rev-vdW-DF2 gives the H-transfer step from adsorbed CCHCHCCCHO to the Ir(211) surface, CCHCHCCCHO* → CCHCHCCCO* + H* a breaking C-H bond distance at the TS of 1.67 Å, a TS imaginary mode frequency with a frozen slab (absolute value) of 640 cm^-1, a net atomic Bader charges summed over the adsorbate in the transition state of -0.73 e and a zero-point vibrational energy correction to the forward reaction barrier of -0.17 eV.
r2SCAN predicts that 4H-SiC (space group P6₃mc) in which Al replaces 6.25% of the Si atoms (3.0×10²¹ cm⁻³) (periodic array of neutral dopants, site beside 4 C (hexagonal), at the undoped r2SCAN lattice, site symmetry 3m, no spin-orbit coupling) (remark: the same calculation in HSE06 missed its lab check; another form is close in energy, and other methods may prefer it) has a m_opt,c of the pristine host under rigid-band hole doping to the same carrier concentration of 1.08 m_0 and a hole optical effective mass perpendicular to c from the rigid bands of the pristine host at equal carrier density of 1.16 m_0.
HSE06 on r2SCAN geometries gives a Ga atom (bonded to 4 O; 2.63 Å from the defect) at an O vacancy (charge +2; the missing O was bonded to 1 In, 1 Ga and 2 Zn; nearest metals Zn at 2.4 Å, Zn at 2.4 Å, Ga at 2.6 Å, Zn at 3.3 Å and Ga at 3.4 Å) in amorphous In-Ga-Zn-O (In:Ga:Zn = 1:1:2) (remark: such values missed their lab check; a learned potential made the glass; includes a lasting rearrangement of the glass) a ⁷¹Ga quadrupole coupling C_Q (eQV_zz/h) of 28.6 MHz.
HSE06 gives an O vacancy decorated with NH near the interface of amorphous HfO2 on amorphous In2O3 (0.0 Å into the amorphous HfO2 from interface 1) (remark: one site in one model; a lower structure may be missing; not checked against measurements) a binding energy of NH relative to the free radical (Fermi energy at the a-In2O3 conduction-band minimum, positive if favourable) of 3.08 eV.